First-principles data

α-Al2O3 [R-3c], Zn on Al's site next to Zn on Al's site, charge 0, spin 1, about Ci symmetry, nucleus: O with 3 Al at 1.83 to 1.97 Å and 1 Zn at 2.10 Å, 2.61 Å from the atom with the most spin, mean of 2 alike; r2SCAN on HSE06 geometries (remark: HSE06, which gave the structure, may spread the hole too far); ¹⁷O quadrupole coupling constant: 1.80 MHz; ∫(ρ↑ − ρ↓) dV over the atom's Voronoi cell: 0.065 electrons